At the r²SCAN+rVV10 with HSE06 band edges level, trigonal boria-type B2O3(01−11) covered by Mo(110) shows a Φ_Bn of 3.26 eV.

At the r²SCAN+rVV10 with HSE06 band edges level, rock-salt HoS(100) on cubic GaAs(110) (remark: this method failed a lab check: a barrier's change between two metals on one substrate; 4f levels left out) shows a Φ_Bn of 1.01 eV and a Φ_Bp of 0.298 eV.